r²SCAN predicts that the (114) surface of TaMn3Ni12 in P4/mmm has a γ_surf of 2.26 J/m2.